Calculated properties

## TaPtSe4 (C2/c, No. 15)
PBE+D3(BJ) results
unit cell dimension a: 11.66 Å
lattice constant b: 7.026 Å
length of lattice vector c: 6.270 Å
theoretical density: 8.950 g/cm3
avg. NN distance r_NN: 2.511 Å
β (conventional cell): 92.24 degrees

## Ti3HfCN3 (P4/mmm, No. 123), neutral Ti-site vacancy (V_Ti) (next to 6 N), 32-atom cell, from the pure elements
MACE-MPA-0 (machine-learned potential) results
formation enthalpy: 3.35 eV